| crystal | space group | functional | calculated band gap [eV] |
|---|---|---|---|
| Cu3AgCd2Si2Se4Te4 | C2 | HSE12s | 1.1 |